Simulation summary

Calculations on an O atom (bonded to 1 Ga and 2 Zn; 3.24 Å from the defect) at interstitial H (charge -1; as a hydroxyl; nearest metals Ga at 2.4 Å, In at 2.7 Å, In at 2.8 Å, Ga at 3.1 Å and Zn at 3.4 Å) in non-crystalline In–Ga–Zn oxide with [In]:[Ga]:[Zn] = 1:3:2 with LAK on r2SCAN geometries (remark: such values missed their lab check; a learned potential made the glass; metals trap two of the electrons, and in HSE06 such forms are almost never as stable as charge +1) yield a C_Q(¹⁷O) of 4.49 MHz.